Ge$_2$BiSbS$_5$ in Cm, #8; PET-OMat-S (machine-learned potential); volume 25.2 Å³/atom
ordered CoSi$_{0.25}$Ge$_{0.75}$ in R3, #146, biaxially strained by -1% in the (0001) plane ({111} in cubic notation); DFT-PBEsol; lattice constant a 6.351 Å; lattice constant c 7.882 Å
ThIrCd in P-62m, #189; DFT-PBEsol; formation energy -0.57 eV/atom
quartz (SiO$_2$) in P3$_1$21, #152, B$_\text{Si}$ defect, 1/9 substitution; DFT-PBE; substitution energy 4.15 eV
Rh2Cu in I4/mcm, (101) surface, 5.5 Å film; DFT-PBE; work function 4.91 eV
B20 NiSi in P213; DFT-PBE; density of states within about 0.2 eV of the Fermi level 0.344 states/eV per atom
MoSi2-type AlAu2 in I4/mmm, neutral Au vacancy, 27-atom cell; DFT-PBEsol; density of states within about 0.4 eV of the Fermi level 0.284 states/eV per atom
(001)-oriented Ba$_2$SnO$_4$ surface in I4/mmm, #139, 6.7 Å thick film; WC; ionization energy 3.29 eV
(100)-oriented ordered Ge$_{0.5}$Si$_{0.5}$O$_2$ surface in Pmn2$_1$, #31, 8.4 Å thick film; DFT-PBEsol; ionization energy 6.89 eV
CoAgAl in P3m1, #156; DFT-r2SCAN; computed band gap 0.00 eV
(110)-oriented Al$_3$Sb$_2$P surface in Cmc2$_1$, #36, 12.5 Å thick film; DFT-PBEsol; electron affinity 3.97 eV
(110)-oriented TaRe$_2$ surface in I4/mmm, #139, 8.9 Å thick film; DFT-PBE; work function 4.89 eV
β-Sn$_3$N$_4$, neutral Li$_\text{i}$ defect, 28-atom supercell; vdW-DF-C09 (remark: doubtful); net spin moment of the cell 0.001 μB; largest spin moment on one atom 0.000 μB
1T-HfSe2 in P-3m1, sheet, 3 layers; LDA+SOC; ionization energy 5.51 eV
TiNbCN in P4/mmm, neutral Nb vacancy, 32-atom cell; DFT-PBEsol; density of states within about 0.4 eV of the Fermi level 0.374 states/eV per atom
In$_5$AlAs$_6$ in P1, #1, neutral Va$_\text{In}$ defect (site 2 of 5), 36-atom supercell, referenced to the pure elements; DFT-PBEsol; formation energy 3.27 eV
ordered In$_{0.5}$Ga$_{0.5}$S in R3m, #160, two-dimensional crystal, 1 layer thick; DFT (LDA) (remark: doubtful); ionization energy 6.25 eV
Ti6C5N in C2/m, (010) surface, 9.0 Å film; DFT (LDA); surface energy 4.32 J/m2
(11-20)-oriented ordered Ga$_{0.5}$Al$_{0.5}$N surface in P3m1, #156, 6.3 Å thick film; PBE+D3(BJ); electron affinity 3.53 eV
NbMoSe$_4$ in P-6m2, #187, neutral Mo$_\text{Nb}$ defect, 24-atom supercell; r2SCAN+D3(BJ); density of states within about 0.4 eV of the Fermi level 0.332 states/eV per atom
WMo3Te8 in P-6m2, neutral Mo vacancy (site 2 of 2), 36-atom cell, from the pure elements; MACE-MPA-0 (machine-learned potential) (remark: doubtful: it includes the strain energy of another functional's geometry); formation energy 2.05 eV
NbIrSi in Pnma, (001) surface, 3.6 Å film; DFT (LDA); work function 4.34 eV
Al3N2As, (100) film, about 10 Å thick (on the ordered crystal's own axes); PBE+D4; ionization energy 5.19 eV
GaAs; vdW-DF-C09; formation energy -0.32 eV/atom; vs lab value: formation enthalpy = -17 kcal/mol (298 K)
NiPd, (110) slab, approx. thickness: 8 Å, orientation: {100} (parent cubic basis), substitution: Au for outermost Ni; DFT-PBEsol; mean distance to the nearest neighbour 2.587 Å; height between the outermost atoms 6.156 Å; distance from a replaced site to the nearest atom of the rest of the film 2.598 Å
WO$_3$ in Cmcm, #63, neutral H$_\text{i}$ defect, 32-atom supercell, referenced to the pure elements; MS2 (remark: doubtful: it includes the strain energy of another functional's geometry); formation energy 2.42 eV
cubic Laves phase ZrNi$_2$, Pt$_\text{Ni}$ defect, 1/16 substitution; DFT-PBEsol; density of states within about 0.4 eV of the Fermi level 1.016 states/eV per atom
PtNiSi$_2$ in P4mm, #99; PET-OMat-S (machine-learned potential); volume 13.3 Å³/atom
rock salt RbH; DFT-PBEsol; static dielectric constant 8.4
cubic AlF$_3$, neutral Li$_\text{i}$ defect, 32-atom supercell; DFT-r2SCAN; largest shift of a host atom 0.060 Å
MgCu2 in Fd-3m, neutral Mg vacancy, 24-atom cell; DFT-r2SCAN; mean outward shift of the defect site's first shell of neighbours -0.012 Å; largest shift of a host atom 0.201 Å
(11-20)-oriented MgAu$_2$TiGe$_2$ surface in R3m, #160, 8.6 Å thick film; DFT-PBE (remark: doubtful: it includes the strain energy of another functional's geometry); surface energy 1.21 J/m2